Computed values

formula & space group & method & average volume per atom [A^3/atom] \\
\hline
Li4GaBr5 & P3m1 & r2SCAN+rVV10 & 26.8 \\